PET-OMat-S+D3(BJ) (machine-learned potential) gives BiSb3Te6 [Pm] (remark: doubtful) a mixing energy relative to Bi2Te3 and Sb2Te3 in the R-3m structure of 1.169 meV atom⁻¹.